DFT results

| Crystal | System | Theory | Bader charge of the reacting N atom at the transition state [e] | Bader charge of the reacting H atom at the transition state [e] | Bader charge of the reacting Ru atom at the transition state [e] |
|---|---|---|---|---|---|
| beta-Si3N4 (0001) surface, 6.0 NH2/nm² + 6.0 NH/nm² | reaction N-H* + Ru(EtCp)2 → N-Ru(EtCp)* + EtCpH (first ligand exchange), 1.50 nm² supercell | r2SCAN+rVV10 | -1.58 | 0.30 | 0.79 |